Calculated properties

AgCd2AlS4 (space group I-42m) was studied in GGA-PBEsol (remark: without LO-TO splitting), where its highest-frequency Γ mode without LO–TO splitting equals 422 cm^-1. Within PET-OMat-S (machine-learned potential), AlGa2Ge (space group P4/mmm) (remark: without LO-TO splitting) is found to have a highest-frequency Γ mode without LO–TO splitting of 181 cm^-1. Within HSE, LuInSe2 (space group R3m) (remark: without LO-TO splitting) is found to have a highest-frequency Γ mode without LO–TO splitting of 166 cm^-1. Within MACE-MPA-0 (machine-learned potential), La2PdCuGe2 (space group P-6m2) (under 3 GPa) (remark: without LO-TO splitting) is found to have a highest-frequency Γ mode without LO–TO splitting of 201 cm^-1.